formula & space group & case & experiment & functional & remark & result \\
\hline
Ga8Te3Se5 & Cm & - & - & r2SCAN+rVV10 & - & hole mass (harmonic mean over directions) 0.289 m_e \\
calcium magnesium oxide & - & film, in (010) orientation,, thickness ≈ 9 Å, Zn substituted for the outermost Mg & - & hybrid DFT (HSE06) & - & electron affinity 1.26 eV \\
MnTa2F12 & P-1 & sheet, 1 layer & - & DFT-LDA & - & electron affinity 4.58 eV \\
SrMgAg5 & I-4m2 & neutral Ag vacancy (V_Ag) (11-fold site), vs. pure elements, 28 atoms/cell & - & SevenNet-l3i5 (machine-learned potential) & - & formation energy 0.54 eV \\
ScHfIr2 & P4/mmm & Ti incorporated on the Sc sublattice (Ti_Sc), 1-in-8 replacement & - & PET-OMat-S (machine-learned potential) & - & substitution energy 0.74 eV \\
AgCuIn2Se4 & I-42m & (1 0 0) surface, 8.9 Å thick film & - & DFT (PBEsol) & - & surface energy 0.81 J/m² \\
Fe4CoAl & - & film, in (110) orientation,, thickness ≈ 8 Å, In substituted for the outermost Al & - & DFT (r2SCAN) & - & work function 4.57 eV \\
Y2NbIr3 & P63/mmc & - & - & DFT (r2SCAN) & - & density of states within about 0.4 eV of the Fermi level 0.639 states/eV per atom \\
CaPt6B2 & P-31m & neutral C interstitial (C_i), calculated in a cell of 27 atoms & - & DFT (r2SCAN) & - & largest shift of a host atom 0.106 Å \\
Ru3Co2Cu & Amm2 & - & - & hybrid DFT (HSE06) & - & net magnetic moment 0.80 μB per atom \\
HfCo2NiSi5 & P3m1 & Sn incorporated on the Si sublattice (Sn_Si) (site 5 of 5), 1-in-20 replacement & - & vdW-DF3-opt2 & doubtful: it includes the strain energy of another functional's geometry & substitution energy 1.03 eV \\
Mg4Co & C2/c & (0 0 1) surface, 15.6 Å thick film & - & HISS & doubtful & work function 3.30 eV \\
InSb2Se3 & P-3m1 & neutral interstitial Sb (Sb_i), vs. pure elements, 48 atoms/cell & - & rVV10 & doubtful & formation energy 2.15 eV \\
BaS & F-43m & - & BaS (rock salt, Fm-3m): band gap = 3.8 eV & WC & - & computed band gap 2.73 eV \\
NbMoCr2C2 & P4mm & (1 1 0) surface, 4.3 Å thick film & - & TM & - & work function 4.37 eV \\
SrYO & P-1 & neutral Sr vacancy (12-fold site), 36-atom cell & - & DFT (r2SCAN) & - & density of states within about 0.4 eV of the Fermi level 0.700 states/eV per atom \\
CuGa2PSe2 & I-4m2 & - & - & PET-OMAD-S (machine-learned potential) & - & shear modulus (Hill average) 33.43 GPa; Young's modulus (Hill average) 86.82 GPa; Poisson's ratio (Hill average) 0.299; longitudinal speed of sound in a polycrystal 4.745 km/s; transverse speed of sound in a polycrystal 2.543 km/s; elastic Debye temperature 306.5 K \\
Pt4Pd3 & Immm & neutral Pd vacancy (V_Pd) (next to 2 Pd and 10 Pt), 35-atom supercell, Pd-rich conditions & - & r2SCAN+SOC & doubtful: it includes the strain energy of another functional's geometry & formation energy 1.06 eV \\
Ca2AlBiO6 & P21/c & (010) surface, 8.4 Å film & - & TM & - & electron affinity 4.95 eV \\
ScRu3Sn2 & P-3m1 & neutral Sn vacancy (V_Sn) (site 2 of 3), vs. pure elements, 36 atoms/cell & - & PET-MAD-S 1.6 (machine-learned potential) & - & formation energy 3.38 eV \\
Sc2AlInN4 & Pm & - & - & DFT (r2SCAN) & - & mean electron effective mass 0.34 electron masses \\
ScIn3S6 & P21/m & neutral S vacancy (V_S) (site 5 of 6), calculated in a cell of 40 atoms & - & DFT (PBEsol) & - & computed widest gap near the Fermi level 0.881 eV; computed gap between filled and empty levels 0.000 eV \\
Y3PdAl5 & P-62m & (10-10) surface, 12.1 Å film & - & hybrid DFT (HSE06) & - & density of states within about 0.2 eV of the Fermi level 0.521 states/eV per atom \\
HgBiAs & - & film, in (11-20) orientation,, thickness ≈ 8 Å, In substituted for the outermost Hg & - & DFT (PBEsol) & - & mean distance to the nearest neighbour 2.808 Å; height between the outermost atoms 6.480 Å; distance from a replaced site to the nearest atom of the rest of the film 3.017 Å \\
Ca3CrN3 & Cmcm & (0 0 1) surface, 7.5 Å thick film & - & r2SCAN+rVV10 & - & electron affinity 2.76 eV \\
MgAg2Cu & I-4m2 & (1 0 0) surface, 3.9 Å thick film & - & DFT (r2SCAN) & - & surface energy 1.06 J/m² \\
La3Pt2 & R-3 & Lu substituting for La (10-fold site), 1 in 18 & - & rev-vdW-DF2 & - & density of states within about 0.4 eV of the Fermi level 0.930 states/eV per atom \\
Mn2NiO8 & - & Fe incorporated on the Mn sublattice (Fe_Mn) in a sheet, 1-in-6 replacement & - & DFT (PBEsol) & doubtful & ionization potential 7.51 eV \\
Sn2AsTe & R3m & (11-20) surface, 4.1 Å thick film & - & r2SCAN+rVV10 & - & work function 4.77 eV \\
Mn4As6S3 & R3m & Ge incorporated on the As sublattice (Ge_As) (site 2 of 4), 1-in-12 replacement & - & DFT (r2SCAN) & - & lattice constant a 6.772 Å; lattice constant c 16.52 Å; mean distance from the doped site to its 4 nearest neighbours 2.392 Å; change in volume per atom -0.218 % \\
Rb2K4SbBi & Amm2 & - & - & DFT (r2SCAN) & - & volume 46.8 Å³ per atom \\
inverse Heusler Mn2FeAl & F-43m & (110) surface, 4.0 Å film & - & PBEsol+DMFT & - & largest lasting moment of a d shell in the paramagnet 2.825 μB; largest instantaneous moment of a d shell 3.178 μB \\